Simulation summary

Crystal	Space group	System	Theory	Result
ordered Ga$_{0.5}$Al$_{0.5}$As	-	slab cut parallel to the (11$\bar{2}$0) plane, thickness ≈ 10 Å, indexed as {110} in the underlying cubic cell	PBE0@PBE	theoretical band gap 2.08 eV
η2-AlCu	-	neutral aluminum vacancy (next to 6 Al and 6 Cu), supercell size: 30 atoms	PBEsol	avg. 1NN radial relaxation around the defect (+ outward, − inward) -0.057 Å; maximum displacement of a host atom from its unrelaxed position 0.150 Å
Al2 Cu1(001) slab	P2/m, #10	19.7 Å thin film	PBEsol	mean nearest-neighbour distance 2.604 Å; separation of the film's two opposite outermost atomic planes 17.80 Å; min. internuclear distance 2.575 Å
Br6 Cs1 Pb2 Tl1	Pmn2$_{1}$, #31	-	PBE0@PBE	theoretical band gap 4.32 eV